bond-breaking step CH$_{3}$CH(CH$_{3}$)OH* → CH$_{3}$C(CH$_{3}$)OH* + hydrogen adatom on molybdenum (110) with a preadsorbed CH$_{2}$CHCH$_{2}$ density of 2.7 nm⁻², in-plane cell area 1.12 nm² by optB88-vdW//rev-vdW-DF2 (remark: the same calculation in rev-vdW-DF2 missed its lab check on clean surfaces' barriers) → E$_{TS}$ − E$_{IS}$, with the adsorbed reactant as initial state 1.23 eV, E$_{a}$,app (from the gas-phase reactant) 0.41 eV, change in transition-state energy from the clean surface, with both energies relative to the gas 0.54 eV
the reaction CH3CH2OH* → CH2CH2OH* + H* on Ir(111) precovered with 2.5 Me-amd per nm², 1.61 nm² cell, Me-amd: N,N'-dimethylacetamidinate by optB88-vdW//rev-vdW-DF2 (remark: the same calculation in rev-vdW-DF2 missed its lab check on clean surfaces' barriers) → E$_{TS}$ − E$_{IS}$, with the adsorbed reactant as initial state 1.18 eV, activation barrier for the back reaction starting from separately adsorbed products 0.90 eV
reaction H2O2* → 2 OH* on Rh(111) precovered with 1.3 hfac per nm², 1.57 nm² cell, hfac: hexafluoroacetylacetonate by rev-vdW-DF2 (remark: this method missed its lab check on clean surfaces' barriers; an adsorbed state may be short-lived; the saddle is mainly another motion than the bond's breaking) → E$_{TS}$ − E$_{IS}$, with the adsorbed reactant as initial state 0.02 eV
surface reaction HCHO_ads → HCO_ads + H_ads on Ru(0001) with 11.8 × 10¹⁴ cm⁻² of preadsorbed O, in-plane cell area 1.02 nm² by RPBE//rev-vdW-DF2 (remark: the barrier may be too high, as the path starts above the reactants' lowest state; the reactant is unbound in this method, so this means little) → E$_{TS}$ − E$_{IS}$, with the adsorbed reactant as initial state 0.63 eV